First-principles data

crystal & case & method & IAO partial charge of the central Ge [e] & IAO charge on the leaving Ge [e] \\
\hline
the fifth transition state in the aqueous cleavage of the Ge-Ge bond of Ge(OH)3-GeH3 (a cluster model of germanium) by water (helped by H3PO4) & 3 further explicit waters, etchant at 1 mol/L, associative path; at this point: 2 H transfers & ωB97M-V/SMD//B3LYP-D4 & 1.80 & -0.20 \\